| Compound | Space group | System | experiment | Theory | Remark | Result |
|---|---|---|---|---|---|---|
| Ta2VO6 | P42/mnm | - | - | DFT (PBEsol) | not the ground state; doubtful: the moment doesn't fit the electron count, so bands are partly filled on this k-mesh | maximum atom-resolved spin moment 2.186 μ_B |
| Eu2IP | R-3m | (11-20) surface, slab thickness = 4.3 Å | - | HSE06 hybrid DFT | - | maximum atom-resolved spin moment 6.917 μ_B |
| Cl5NiRb2 | I4mm | (100) surface, slab thickness = 14.1 Å | - | DFT-LDA | - | maximum atom-resolved spin moment 0.638 μ_B |
| Ca2O3V | Immm | - | - | PBEsol+U | - | maximum atom-resolved spin moment 2.638 μ_B |
| NpTe (neptunium monotelluride) | Fm-3m | (110) surface, slab thickness = 12.9 Å | - | DFT (PBEsol) | - | maximum atom-resolved spin moment 4.078 μ_B |
| Mg2VBr6 | C2/m | - | - | DFT-LDA | - | maximum atom-resolved spin moment 2.530 μ_B |
| Cu2GeO4 | C2/c | Cr_Ge center, 1 in every 4 substituted | - | r2SCAN meta-GGA | doubtful | maximum atom-resolved spin moment 1.521 μ_B |
| Heusler Ag2CeIn | - | - | ordered moment 0.95 μB (L21 Heusler, for Ce, 2 K, neutron diffraction) | DFT (PBEsol) | - | maximum atom-resolved spin moment 0.472 μ_B; density of states within about 0.4 eV of the Fermi energy 2.338 states/eV per atom; spin polarization P close to the Fermi level 51.16 % |
| BiF5Ni | C2/c | - | - | r2SCAN meta-GGA | not the ground state | maximum atom-resolved spin moment 1.756 μ_B |
| IrIn2BiO8 | Cmmm | (010) surface, 10.4 Å film | - | r2SCAN+rVV10 | not the ground state | maximum atom-resolved spin moment 0.905 μ_B |
| Nd2O2S (neodymium oxysulfide) | P-3m1 | (11-20) surface, slab thickness = 3.9 Å | - | PBEsol+SOC | - | maximum atom-resolved spin moment 2.800 μ_B; magnitude of the largest atomic orbital magnetic moment 1.721 μ_B |
| InMnF3 | Ama2 | (100) surface, 8.1 Å film | - | optB88-vdW | not the ground state | maximum atom-resolved spin moment 4.595 μ_B |
| Mn2As2Se5S3 | P1 | - | - | HSE06 hybrid DFT | - | maximum atom-resolved spin moment 3.466 μ_B |
| MoZnInF6 | P312 | (11-20) surface, 11.0 Å film | - | N12 | - | maximum atom-resolved spin moment 2.514 μ_B |
| HoVO4 (holmium orthovanadate) | I41/a | - | - | MVS | - | maximum atom-resolved spin moment 3.969 μ_B |
| CsI3V | P63/mmc | (10-10) surface, slab thickness = 6.9 Å | - | PBEsol+U | not the ground state | maximum atom-resolved spin moment 2.718 μ_B |